Simulation summary

r2SCAN+rVV10 run on OH-terminated amorphous SiO2 (4.1 OH nm⁻²), O atom (in C12H28HfO4; bonded to C and Hf, and to Si of the surface) of reacted Hf(OiPr)4 (split into C9H21HfO3 (on O) and C3H7O (on Si)), coverage = 0.34/nm2 (remark: one small patch, and a learned potential made the glass; the surface is metastable, as it has a lower form; other products may be lower) finished: interatomic distance between bonded O and C atoms = 1.48 Å, interatomic distance between bonded O and Hf atoms = 2.47 Å, interatomic distance of the O-Si bond (adsorbate to substrate) = 1.64 Å, height above the topmost non-hydrogen atom of the adsorbate-free surface = -0.1 Å
r2SCAN+rVV10 run on hydroxylated monoclinic HfO2(-111), with 2.3 terminal OH and 2.3 bridging OH per nm², O atom (bonded to C) of intact adsorbed RuCpEt(CO)2, coverage 0.76 per nm² finished: interatomic distance between bonded O and C atoms = 1.15 Å, height above the topmost non-hydrogen atom of the adsorbate-free surface = 4.0 Å